B3LYP-D4/C-PCM predicts that the intermediate in the aqueous oxidation of the Si-H bond of SiH(SiH3)F-H (a cluster model of silicon) by H2O2 (3 further explicit waters, etchant at 1 mol/L, multistep oxidation; at this point: adduct) has a Si-H distance (bond to the leaving group) of 1.491 Å, a Si-O distance (new bond) of 1.938 Å and an angle between the new bond and the bond to the leaving group of 81 degrees.